Calculations on Mn2Ag3Ni3 in P-4m2 with MACE-MPA-0 (machine-learned potential) yield a bulk modulus of 123 GPa.